ScRh on Ge(111)
functional: r2SCAN with HSE06 band edges
remark: this method failed its lab check
n-type SBH: 0.41 eV
p-type SBH: 0.24 eV

diamond(110) contacted by V3Sb
functional: r2SCAN with HSE06 band edges
remark: this method failed its lab check
n-type SBH: 4.40 eV
p-type SBH: 0.89 eV